Rh$_3$Y$_2$Mg [P-3m1], iridium incorporated on the rhodium sublattice (next to 4 Mg and 4 Y), 1/18 substitution; vdW-DF2 (remark: doubtful: it includes the strain energy of another functional's geometry); ΔE$_{sub}$: 0.1 eV
Rh$_2$CoSe$_2$S$_2$ [Imma]; PBEsol; formation energy per atom: -0.5 eV per atom
Cu$_3$YMg$_3$(0001) surface [P6$_3$/m], 4.4 Å thick layer; r2SCAN; mean NN distance: 2.713 Å; vertical distance between the film's topmost and bottommost nuclei: 2.579 Å; shortest interatomic contact: 2.700 Å
HgAg$_2$GeSe$_2$Te$_2$ [C2], cadmium incorporated on the mercury sublattice, 1/4 substitution; rMS-RPBEl (remark: doubtful: it includes the strain energy of another functional's geometry); ΔE$_{sub}$: -0.6 eV
Hf$_4$S$_5$SeTe$_2$ [Pm], nanosheet, 1-layer slab; HSE06+D3; electron affinity χ: 4.7 eV
Ga$_4$NP$_2$Sb [Pmm2], tellurium incorporated on the antimony sublattice, 1/4 substitution; r2SCAN+SOC; density of states within about 0.4 eV of the Fermi energy: 0.120 states/eV per atom
Au$_2$Pd$_8$Te(100) surface [C2/m], 6.9 Å thick layer; PET-MAD-S 1.6 (machine-learned potential); surface formation energy: 1.5 J/m2
Ni$_6$TaHf [P-6m2], platinum incorporated on the nickel sublattice (site 1 of 2), 1/18 substitution; HISS; density of states within about 0.4 eV of the Fermi energy: 0.253 states/eV per atom
Al$_3$Cu$_2$RhZr$_3$ [P31m], neutral interstitial boron, 27-atom supercell; r2SCAN+D3(BJ)-ATM; density of states within about 0.4 eV of the Fermi energy: 0.582 states/eV per atom
V$_3$Nb$_2$TiN$_6$ [P1], neutral vanadium-on-niobium antisite (site 1 of 2), 36-atom supercell; r2SCAN; density of states within about 0.4 eV of the Fermi energy: 0.557 states/eV per atom
Hg2Mo2Ni3Ir [I4mm]; RPA@r2SCAN; mixing energy relative to HgMoIr$_2$ and HgMoNi$_2$ in the P4/mmm structure: -3.776 meV/atom
MoSeTe [Pnnm], sheet, 1 layer; HSE06+D3; electron affinity χ: 3.5 eV
TlSeO2F [P21/m]; SevenNet-0 (machine-learned potential); formation energy per atom: -1.2 eV per atom
D019 Ga$_3$Pu, lead incorporated on the gallium sublattice, 1/18 substitution; PBEsol (remark: not the ground state); lattice parameter a: 6.189 Å; unit-cell edge length c: 4.595 Å; mean dopant-site bond length (CN = 12): 3.049 Å; change in average atomic volume: 2.744 %
Cu$_4$Ti$_3$ [I4/mmm], bismuth incorporated on the titanium sublattice (10-fold site), 1/15 substitution; r2SCAN; density of states within about 0.4 eV of the Fermi energy: 0.427 states/eV per atom; total spin magnetic moment of the cell: 0.000 Bohr magnetons; largest single-site spin moment (m$_{max}$): 0.000 Bohr magnetons
Pb4Sn3S7 [Cm], neutral Sn-on-Pb antisite (site 3 of 4), 42-atom cell, from the pure elements; MS0 (remark: doubtful: it includes the strain energy of another functional's geometry); ΔE$_f$: 0.4 eV